Computed values

Calculations on MnCo3Pd2Ni2 in P-4m2 with r²SCAN yield a density of states within about 0.2 eV of the Fermi level of 0.595 states/eV per atom, a spin polarisation near the Fermi level of -55.35 %, a shear modulus (Hill average) of 74.22 GPa, a Young's modulus (Hill average) of 195.9 GPa, an elastic constant C11 of 224.4 GPa and an elastic constant C12 of 151.3 GPa.
With GGA-PBEsol, we obtain for intermetallic Fe2Rh5Pt in I4/mmm, #139 (+3% (001) biaxial strain) a density of states within about 0.2 eV of the Fermi level of 1.009 states/eV per atom, a spin polarisation near the Fermi level of 22.38 %, a largest spin moment on one atom of 3.031 μB, an energy relative to the unstrained cell of 23.49 meV/atom and a mean in-plane stress, positive in tension of 8.959 GPa.
Calculations on intermetallic TiTa6Nb2 in P-3m1, #164 with SCAN yield a density of states within about 0.2 eV of the Fermi level of 1.388 states/eV per atom.
Calculations on intermetallic TiTaIrNi5 in Pmm2, #25 (-1% (010) biaxial strain) with HSE12 yield a density of states within about 0.2 eV of the Fermi level of 0.183 states/eV per atom, an energy relative to the unstrained cell of 3.051 meV/atom and a mean in-plane stress, positive in tension of -4.210 GPa.
Calculations on NbW in Cmmm with mBEEF yield a density of states within about 0.2 eV of the Fermi level of 0.563 states/eV per atom and a mean Fermi velocity of 8.246 10⁵ m/s.
With mBEEF, we obtain for MnFe3C4 in Pmm2 a density of states within about 0.2 eV of the Fermi level of 0.524 states/eV per atom.
With BEEF-vdW, we obtain for the tantalum molybdenum carbide Ta3MoC4 in R-3m, #166 a density of states within about 0.2 eV of the Fermi level of 0.378 states/eV per atom.
With GGA-PBEsol, we obtain for intermetallic MgMnRu4Ga2 in P4/mmm, #123 (7.5 GPa) a density of states within about 0.2 eV of the Fermi level of 0.800 states/eV per atom, a spin polarisation near the Fermi level of 8.06 %, a largest spin moment on one atom of 2.407 μB, a magnetocrystalline anisotropy (positive for an easy axis) of 0.014 meV/atom, a magnetocrystalline anisotropy per volume (positive for an easy axis) of 0.169 MJ/m³ and an orbital moment of the most magnetic element of 0.029 μB.
With MS1, we obtain for intermetallic Ti2MoPd in P4/mmm, #123 a density of states within about 0.2 eV of the Fermi level of 0.695 states/eV per atom and a mean Fermi velocity of 3.461 10⁵ m/s.
Calculations on NbHf2Se3Te3 in P3m1, #156 (+2% biaxial strain parallel to (0001), zero out-of-plane strain) with DFT-LDA yield a density of states within about 0.2 eV of the Fermi level of 0.478 states/eV per atom.
Calculations on intermetallic Sr4AuAg3 in Pmm2, #25 (at the lattice parameters of Sr4AuZn3) with SCAN+rVV10 yield a density of states within about 0.2 eV of the Fermi level of 0.580 states/eV per atom.
Calculations on intermetallic Ti4IrZn3 in Pmmm, #47 with optB88-vdW yield a density of states within about 0.2 eV of the Fermi level of 0.864 states/eV per atom.
With GGA-PBEsol, we obtain for Hf5TeS3 in Cm a density of states within about 0.2 eV of the Fermi level of 0.484 states/eV per atom.
With r²SCAN, we obtain for the yttrium manganese aluminum germanide Y2MnAl4Ge2 in I4/mmm, #139 a density of states within about 0.2 eV of the Fermi level of 0.347 states/eV per atom, a spin polarisation near the Fermi level of -29.46 % and a largest spin moment on one atom of 2.018 μB.
With DFT-LDA, we obtain for ordered Al2S2Se0.5Te0.5 in C2/m, #12 (at the lattice parameters of Ga4S4SeTe) a density of states within about 0.2 eV of the Fermi level of 0.224 states/eV per atom.
With DFT-LDA, we obtain for Hf4Ru3Zn in P4/mmm a density of states within about 0.2 eV of the Fermi level of 0.294 states/eV per atom.